1. Ca4PBr5 (C2/m): r²SCAN (remark: doubtful) direction-averaged hole mass m_h (harmonic mean) 0.905 m0
2. Pd2GeO6 (C2/m), two-dimensional structure, 1 monolayer: r²SCAN+D3(BJ)-ATM direction-averaged hole mass m_h (harmonic mean) 3.221 m0
3. Sn3Pt2S10 (C2/m): DFT-LDA (remark: doubtful) direction-averaged hole mass m_h (harmonic mean) 1.266 m0
4. Al5As2Sb3 (R3m): GGA-PBEsol direction-averaged hole mass m_h (harmonic mean) 0.217 m0
5. CuSe2Cl (P21/c), sheet, 1 layer: DFT-LDA direction-averaged hole mass m_h (harmonic mean) 0.875 m0
6. MgHgZn2SeS3 (Cm): GGA-PBEsol direction-averaged hole mass m_h (harmonic mean) 0.430 m0, arithmetic mean of the Voigt and Reuss shear moduli 21.89 GPa, modulus of elasticity (Hill average) 58.89 GPa, max. Γ phonon freq. (computed cell) 353.0 1/cm, alloy formation enthalpy from the Cm parent compounds MgHgZn2Se4 and MgHgZn2S4 -8.100 meV atom⁻¹, Poisson's ratio ν_H in the Hill approximation 0.345
7. Sr8BiSb2AsBr4 (Pm): vdW-DF-cx direction-averaged hole mass m_h (harmonic mean) 0.519 m0
8. Al5Ga3P4As4 (Cm): r²SCAN+D4 direction-averaged hole mass m_h (harmonic mean) 0.246 m0, max. Γ phonon freq. (computed cell) 430.0 1/cm, alloy formation enthalpy from the P21/m parent compounds Ga2PAs and Al2PAs -9.948 meV atom⁻¹